Simulation summary

MoSiC2 [P3m1], -1.5% uniaxial strain along [0001]; DFT-PBEsol; density of states within about 0.2 eV of the Fermi energy: 0.323 states/eV per atom; average v_F: 3.411 10⁵ m/s; elastic strain energy: 3.224 meV/atom; σ_uniaxial (tensile > 0): -5.909 GPa
Ti2CSn MAX phase [P63/mmc], -0.8% biaxial strain in the (0001) plane; DFT-PBE; density of states within about 0.2 eV of the Fermi energy: 0.460 states/eV per atom
AlMoNb [P3m1]; DFT-PBE; density of states within about 0.2 eV of the Fermi energy: 0.551 states/eV per atom; average v_F: 4.205 10⁵ m/s
MoW [Pmm2], +2.4% [010] uniaxial strain, lateral dimensions fixed; rev-vdW-DF2; density of states within about 0.2 eV of the Fermi energy: 0.545 states/eV per atom
Ge2SbTe5V [P3m1]; rev-vdW-DF2; density of states within about 0.2 eV of the Fermi energy: 0.443 states/eV per atom; spin polarization near the Fermi level: 90.21 %; maximum local spin moment: 2.103 Bohr magnetons
TaNbCN [P3m1]; AM05; density of states within about 0.2 eV of the Fermi energy: 0.519 states/eV per atom; average v_F: 3.758 10⁵ m/s
CoLi2MnP2 [P-4m2], (001)-plane biaxial strain: +1%; r2SCAN+rVV10; density of states within about 0.2 eV of the Fermi energy: 0.474 states/eV per atom; elastic strain energy: 1.663 meV/atom; average in-plane stress (tensile positive): 1.967 GPa
Co3Fe [Cmmm], (001)-plane biaxial strain: +1.2%; revTPSS; density of states within about 0.2 eV of the Fermi energy: 0.882 states/eV per atom; average v_F: 3.325 10⁵ m/s; spin polarization near the Fermi level: -65.94 %; maximum local spin moment: 2.528 Bohr magnetons
CNbSiV [R3m], lattice parameters set to TiNbCSi values; vdW-DF2; density of states within about 0.2 eV of the Fermi energy: 0.925 states/eV per atom; average v_F: 3.388 10⁵ m/s
Bi3Ga2In [I-4m2]; DFT-PBEsol; density of states within about 0.2 eV of the Fermi energy: 0.147 states/eV per atom
NiPd2Si2W [P3m1]; DFT-PBEsol; density of states within about 0.2 eV of the Fermi energy: 0.636 states/eV per atom
HfN2Zr [P4/mmm]; DFT (r2SCAN); density of states within about 0.2 eV of the Fermi energy: 0.290 states/eV per atom; average v_F: 10.82 10⁵ m/s
CHf3N3V [Amm2], +1.5% shear deformation between [010] and [001]; PBE+rVV10L; density of states within about 0.2 eV of the Fermi energy: 0.363 states/eV per atom; spin polarization near the Fermi level: 12.09 %; maximum local spin moment: 0.968 Bohr magnetons
Zr2FeAu3 [R-3m]; optB88-vdW (remark: doubtful); density of states within about 0.2 eV of the Fermi energy: 1.117 states/eV per atom
B3CCr3V [Amm2], (001)-plane biaxial strain: +1.6%; PW91; density of states within about 0.2 eV of the Fermi energy: 0.685 states/eV per atom
Pt2CuAl6 [P-3m1]; DFT (r2SCAN); density of states within about 0.2 eV of the Fermi energy: 0.328 states/eV per atom
Ge5Si2Sn [P3m1], -1.5% [0001] uniaxial strain, lateral dimensions fixed; DFT (r2SCAN); density of states within about 0.2 eV of the Fermi energy: 0.054 states/eV per atom; elastic strain energy: 2.995 meV/atom; σ_uniaxial (tensile > 0): -2.585 GPa
Co2RhRu [Cm], (010)-plane biaxial strain: +2%; TPSS; density of states within about 0.2 eV of the Fermi energy: 1.328 states/eV per atom; average v_F: 2.678 10⁵ m/s; spin polarization near the Fermi level: -4.51 %; maximum local spin moment: 1.566 Bohr magnetons
NiPd2PtSi4 [Pm], +2% biaxial strain parallel to (001), zero out-of-plane strain; DFT (r2SCAN); density of states within about 0.2 eV of the Fermi energy: 0.251 states/eV per atom
Hf2Nb3C2N3 [C2/m], +4.5% shear strain between [010] and [100]; rSCAN; density of states within about 0.2 eV of the Fermi energy: 0.350 states/eV per atom
TaNbN2 [P-6m2]; DFT-PBEsol; density of states within about 0.2 eV of the Fermi energy: 0.076 states/eV per atom
GeSi3TaTi3 [Pm]; DFT-PBEsol; density of states within about 0.2 eV of the Fermi energy: 0.471 states/eV per atom
TaMo3 [Cmmm]; WC; density of states within about 0.2 eV of the Fermi energy: 0.472 states/eV per atom; average v_F: 7.100 10⁵ m/s
Ni3PtSi4 [Pm], (001)-plane biaxial strain: -1.5%; DFT-PBE; density of states within about 0.2 eV of the Fermi energy: 0.286 states/eV per atom
GeNi2Pd2Si3 [Pm]; vdW-DF-cx; density of states within about 0.2 eV of the Fermi energy: 0.342 states/eV per atom
HfSi4Ti2Zr [Pm]; DFT-PBE; density of states within about 0.2 eV of the Fermi energy: 0.295 states/eV per atom
InNaO [P4/mmm]; WC; density of states within about 0.2 eV of the Fermi energy: 0.226 states/eV per atom
ZrTiTa2Si4 [Pmm2]; revTPSS; density of states within about 0.2 eV of the Fermi energy: 0.489 states/eV per atom
B2NSb [P3m1]; DFT-PBEsol; density of states within about 0.2 eV of the Fermi energy: 0.240 states/eV per atom; average v_F: 4.446 10⁵ m/s
ReO3 [P6322]; DFT-PBEsol; density of states within about 0.2 eV of the Fermi energy: 0.215 states/eV per atom
TaMoSe2Te2 [P-6m2]; r2SCAN+rVV10; density of states within about 0.2 eV of the Fermi energy: 0.819 states/eV per atom
PbSi3CGe3 [Pmm2], on the lattice of SnSi3CGe3; DFT-PBEsol; density of states within about 0.2 eV of the Fermi energy: 0.247 states/eV per atom